Simulation summary

r²SCAN ΔSCF gives an O atom (neighbours Zn at 1.94 Å (which has 4 O), Zn at 1.97 Å (4 O), In at 2.16 Å (4 O), In at 2.16 Å (5 O); 2.74 Å from the defect) at an O vacancy holding two H (charge 0; as two H on metals; the missing O was bonded to 1 In, 1 Ga and 1 Zn; nearest metals Ga at 1.9 Å, Zn at 2.3 Å, In at 2.5 Å, Ga at 2.8 Å and Ga at 3.1 Å) in InGaZnO4 (amorphous) (remark: not checked against measurements; a learned potential made the glass; includes a lasting rearrangement of the glass) an O 1s XPS binding energy shift vs. the mean over O atoms in the defect-free film of -0.11 eV.
PBEsol ΔSCF on r²SCAN geometries gives interstitial Ta in monoclinic HfO2 in P21/c (charge +1, atom: O with 1 Ta at 2.08 Å and 3 Hf at 2.12 to 2.19 Å, 2.1 Å from the defect) (remark: such values missed their lab check) a ΔEB(O 1s) relative to the same site in the perfect lattice of 0.79 eV and a ΔEB(O 1s) relative to the perfect-crystal O site average of 0.55 eV.
r²SCAN ΔSCF on r²SCAN+rVV10 geometries gives an O atom (in H3OSi; bonded to H and Si; accepting an H bond from O, donating an H bond to O) of the adsorbed product of the step O-SiH2I* + H2O → O-SiH2(OH)* + HI (earlier: SiH2I2 binds at O-H and loses I as HI) on am-SiO2 with a surface OH concentration of 4.1 per nm² (coverage 0.69 per nm²) (remark: not checked against measurements; one small patch, and a learned potential made the glass; the surface is metastable, as it has a lower form; the product may have lower forms) an EB(O 1s) − EB(O 1s of O bonded to 2 H in gas-phase H2O) of -1.52 eV, an initial-state contribution to the oxygen 1s chemical shift from oxygen with 2 bonded hydrogen neighbours in H2O vapour of 0.62 eV and a final-state component ΔE_final of the O 1s shift from O bonded to 2 H in H2O gas of -2.14 eV.
PBEsol ΔSCF on r²SCAN geometries predicts that N on O's site next to interstitial Ga in β-Ga2O3 in C2/m (charge +2, on the Ga site with 4 O at 1.84 to 1.87 Å and the O site with 3 Ga at 1.84 to 1.94 Å, atom: O with 4 Ga at 1.89 to 2.07 Å, 2.0 Å from the defect) (remark: such values missed their lab check) has a ΔEB(O 1s) relative to the same site in the perfect lattice of 1.20 eV and a ΔEB(O 1s) relative to the perfect-crystal O site average of 0.98 eV.